Simulation summary

rhombohedral BiAlO$_3$ was studied in r2SCANh, where its computed largest energy gap near the Fermi level equals 4.030 eV and its computed ε(lowest unoccupied) − ε(highest occupied) equals 4.030 eV. monoclinic CsMgInAs$_2$ in C2/m was studied in TASK, where its computed largest energy gap near the Fermi level equals 1.805 eV and its computed ε(lowest unoccupied) − ε(highest occupied) equals 1.805 eV. Within HSE06 hybrid DFT, Ag substituting for Zn in ZnBF5 in C2/c (1 in 4) is found to have a computed largest energy gap near the Fermi level of 4.178 eV, a computed ε(lowest unoccupied) − ε(highest occupied) of 3.150 eV, a total spin magnetic moment of the cell of 1 Bohr magnetons and a highest spin magnetic moment among all atomic sites of 0.652 Bohr magnetons. Within HISS, Cd5HgSeTe5 in P3m1 is found to have a computed largest energy gap near the Fermi level of 1.183 eV and a computed ε(lowest unoccupied) − ε(highest occupied) of 1.183 eV. A neutral Cl interstitial (Cl$_\text{i}$) in vacancy-ordered double perovskite Rb$_2$ZrCl$_6$ in Fm$\bar{3}$m (supercell of 36 atoms) was studied in HSE06 hybrid DFT, where its computed largest energy gap near the Fermi level equals 2.683 eV, its computed ε(lowest unoccupied) − ε(highest occupied) equals 1.531 eV, its total spin magnetic moment of the cell equals 1 Bohr magnetons and its highest spin magnetic moment among all atomic sites equals 0.435 Bohr magnetons. Within HSE06 hybrid DFT, rhombohedral ZrNb$_3$O$_6$ in R$\bar{3}$ is found to have a computed largest energy gap near the Fermi level of 1.956 eV and a computed ε(lowest unoccupied) − ε(highest occupied) of 1.956 eV. tetragonal ordered RbSr$_{0.5}$Ca$_{0.5}$As in P$\bar{4}$m2 was studied in DFT (PBEsol), where its computed largest energy gap near the Fermi level equals 1.056 eV and its computed ε(lowest unoccupied) − ε(highest occupied) equals 1.056 eV. A neutral Sr vacancy defect (Va$_\text{Sr}$) (site 1 of 2) in orthorhombic Sr$_3$VN$_3$ in Cmcm (supercell of 28 atoms) was studied in HSE06 hybrid DFT (remark: doubtful), where its computed largest energy gap near the Fermi level equals 0.718 eV. As measured, SiO2 (amorphous, fused silica) has a band gap of 9.0 eV (298 K). Within DD-RSH-CAM, SiO2 in C2 is found to have a computed largest energy gap near the Fermi level of 11.43 eV and a computed ε(lowest unoccupied) − ε(highest occupied) of 11.43 eV. Within r2SCAN+rVV10, Mg-site Pb (Pb$_\text{Mg}$) in α-Mg$_2$C$_3$ (1 out of 16) is found to have a computed largest energy gap near the Fermi level of 1.641 eV and a computed ε(lowest unoccupied) − ε(highest occupied) of 1.641 eV. Within HSE06 hybrid DFT, O-site P (P$_\text{O}$) (site 3 of 3) in monoclinic Hf$_3$VO$_8$ in C2/m (1 out of 32) is found to have a computed largest energy gap near the Fermi level of 1.536 eV, a computed ε(lowest unoccupied) − ε(highest occupied) of 1.536 eV, a total spin magnetic moment of the cell of 3 Bohr magnetons and a highest spin magnetic moment among all atomic sites of 0.863 Bohr magnetons. As measured, undoped ZnS (6H, P63mc) has a band gap of 3.84 eV. Zn-site Ge (Ge$_\text{Zn}$) (site 2 of 3) in 6H-ZnS in P6$_3$mc (1 out of 18) was studied in CAM-B3LYP, where its computed largest energy gap near the Fermi level equals 4.729 eV and its computed ε(lowest unoccupied) − ε(highest occupied) equals 4.729 eV.